Task: estimate the r²SCAN+rVV10 result for Ba1 Cl1 Ga1 S4 Sr2 (I4/mcm, tetragonal).
Answer: crystal density 4.12 g/cm³, signed distance to the hull of all other phases (positive above) -18 meV/atom and E_coh per atom 4.71 eV/atom

Task: estimate the r²SCAN+rVV10 result for EuYbSnCl6 (P-6).
Answer: crystal density 5.18 g/cm³ and E_coh per atom 3.99 eV/atom

Q: What does r2SCAN give for HfTi2Te (P4/mmm)?
A: The crystal density is 8.72 g/cm³, the signed distance to the hull of all other phases (positive above) is 150 meV/atom, the E_coh per atom is 4.79 eV/atom and the N(EF) is 0.64 per eV per atom.

Q: What does r2SCAN give for Cu1 In6 (P4/mmm, tetragonal)?
A: The crystal density is 7.42 g/cm³, the E_coh per atom is 2.60 eV/atom and the N(EF) is 0.434 per eV per atom.

Q: What does rev-vdW-DF2 give for Ga1 N1 Sr1 (P4/nmm, tetragonal)?
A: The crystal density is 5.08 g/cm³, the signed distance to the hull of all other phases (positive above) is -26 meV/atom and the N(EF) is 0.17 per eV per atom.

Q: What does r²SCAN+rVV10 give for BeCN2 (P1)?
A: The crystal density is 2.30 g/cm³, the signed distance to the hull of all other phases (positive above) is -85 meV/atom and the E_coh per atom is 5.92 eV/atom.

Task: estimate the r2SCAN result for Sb2 Ti3 Zr1 (P4/mmm, tetragonal).
Answer: crystal density 6.66 g/cm³, signed distance to the hull of all other phases (positive above) 17 meV/atom, E_coh per atom 4.76 eV/atom and N(EF) 0.49 per eV per atom

Task: estimate the r²SCAN+rVV10 result for Cl12 Li1 Na2 Pr3 (P1, triclinic).
Answer: crystal density 3.60 g/cm³ and signed distance to the hull of all other phases (positive above) 29 meV/atom

Task: estimate the PBE result for Re3Pt (P63/mmc).
Answer: crystal density 20.93 g/cm³, E_coh per atom 7.51 eV/atom and N(EF) 0.29 per eV per atom

Q: What does r²SCAN+rVV10 give for LiVMo3O12 (Pm)?
A: The crystal density is 4.22 g/cm³, the signed distance to the hull of all other phases (positive above) is 47 meV/atom and the E_coh per atom is 5.64 eV/atom.

Task: estimate the r2SCAN result for Mn1 Rb1 Sb1 (P4/nmm, tetragonal).
Answer: crystal density 4.55 g/cm³, signed distance to the hull of all other phases (positive above) -147 meV/atom and E_coh per atom 2.71 eV/atom

Task: estimate the vdW-DF-cx result for TlSe-type InGaSe2.
Answer: crystal density 5.74 g/cm³, signed distance to the hull of all other phases (positive above) 27 meV/atom and N(EF) 0.06 per eV per atom

Task: estimate the r²SCAN+rVV10 result for LiAlH4 (I-4).
Answer: crystal density 0.76 g/cm³ and E_coh per atom 2.62 eV/atom
Experiment gives LiAlH4 (P21/c) a cohesive energy of 1472.7 kJ/mol (298.15 K, atomisation enthalpy at 298 K). Experiment gives LiAlH4 (monoclinic, P21/c) a density of 0.917 g/cm³.

Task: estimate the r2SCAN result for AlNbO3 (P-6m2).
Answer: crystal density 5.47 g/cm³, signed distance to the hull of all other phases (positive above) 18 meV/atom and E_coh per atom 6.64 eV/atom

Q: What does PBE give for Bi1 Pd1 Pt1 (I4/mmm, tetragonal)?
A: The crystal density is 14.28 g/cm³, the signed distance to the hull of all other phases (positive above) is 29 meV/atom, the E_coh per atom is 4.13 eV/atom and the N(EF) is 0.56 per eV per atom.

Q: What does r2SCAN give for Au3 Ge1 Tl1 (Amm2, orthorhombic)?
A: The crystal density is 12.90 g/cm³, the E_coh per atom is 3.27 eV/atom and the N(EF) is 0.23 per eV per atom.

Task: estimate the r2SCAN result for C15 ZrFe2 (Fd-3m).
Answer: crystal density 7.53 g/cm³, signed distance to the hull of all other phases (positive above) -86 meV/atom, E_coh per atom 5.21 eV/atom and N(EF) 0.60 per eV per atom
As measured, it has a density of 7614 kg/m³ (C15 Laves, polycrystal, X-ray density).

Task: estimate the r²SCAN+rVV10 result for cesium sodium bismuth chloride (P-3m1, trigonal).
Answer: crystal density 3.79 g/cm³, signed distance to the hull of all other phases (positive above) 28 meV/atom and E_coh per atom 3.22 eV/atom

Q: What does r2SCAN give for Li8Pt4GaSb3 (P-43m)?
A: The crystal density is 8.68 g/cm³, the signed distance to the hull of all other phases (positive above) is 33 meV/atom, the E_coh per atom is 3.58 eV/atom and the N(EF) is 0.33 per eV per atom.

Task: estimate the r2SCAN result for Cu1 Nb1 Ti2 (Fm-3m, cubic).
Answer: crystal density 6.74 g/cm³, signed distance to the hull of all other phases (positive above) 127 meV/atom, E_coh per atom 4.88 eV/atom and N(EF) 0.92 per eV per atom

Q: What does r²SCAN+rVV10 give for F6 Lu1 Rb3 (I4/mmm, tetragonal)?
A: The crystal density is 4.10 g/cm³, the signed distance to the hull of all other phases (positive above) is 120 meV/atom and the E_coh per atom is 4.71 eV/atom.

Task: estimate the PBEsol result for Pt2CuGa (P4/mmm).
Answer: crystal density 15.75 g/cm³ and N(EF) 0.24 per eV per atom

Q: What does r²SCAN+rVV10 give for RbAu2P (P-3m1)?
A: The crystal density is 7.18 g/cm³, the signed distance to the hull of all other phases (positive above) is 235 meV/atom and the E_coh per atom is 3.18 eV/atom.

Task: estimate the r2SCAN result for OsBe (Pm-3m).
Answer: crystal density 15.29 g/cm³, signed distance to the hull of all other phases (positive above) 261 meV/atom, E_coh per atom 5.97 eV/atom and N(EF) 0.71 per eV per atom